Computed values

* a Σ5(310) grain boundary in Cu with S in hole 1: LDA (CP2K, on a learned potential's structure) specific GB resistivity γ 0.856 fΩ m²